1. Sb2Ga2PAs3 in Pmm2: MS-B86bl calculated E_gap 0.0 eV
2. Zn3HgW2O8 in P1, -2.4% strain applied along the [001] axis: HSE06 hybrid DFT calculated E_gap 1.9 eV
3. IrAlF6 in R-3: r2SCAN meta-GGA calculated E_gap 2.9 eV
4. InGa3Te2S2 in P3m1: PBE0-1/3 calculated E_gap 1.8 eV
5. YSc2AlN4 in Cmmm, +1.2% biaxial strain in the (010) plane: HSE06 hybrid DFT calculated E_gap 1.3 eV
6. GaAlB2N4 in Pm: r2SCAN meta-GGA calculated E_gap 4.5 eV
7. YCoH6 in R-3m: rVV10 calculated E_gap 1.5 eV
8. BaLaCuO4 in I4mm, (001) plane strained biaxially by +2%: DFT (PBEsol) calculated E_gap 0.0 eV